DFT results

compound & space group & case & theory & remark & result \\
\hline
wolframite-type NiMoO4 & P2/c & -2% biaxial strain in the (001) plane & DFT (PBEsol) & - & V/N 10.0 Å^3/atom \\
rhombohedral CuAg$_3$Se$_2$ & R$\bar{3}$m & - & TPSS & doubtful: it includes the strain energy of another functional's geometry & formation energy per atom 0.15 eV per atom \\
trigonal Al$_2$Cu$_3$RhTi$_2$ & P3m1 & - & PET-OMat-S (machine-learned potential) & - & c$_{44}$ 42.53 GPa; Poisson's ratio from the Hill-averaged bulk and shear moduli 0.315; aggregate compressional wave velocity V$_P$ 5.718 km/s; v$_t$ (polycrystal) 2.972 km/s; θ$_D$ from the mean sound velocity 405.8 K \\
tetragonal Mo$_8$V & I4/mmm & (001) plane strained biaxially by +2.4%, remaining dimensions unchanged & BEEF-vdW & - & calculated band gap 0.00 eV \\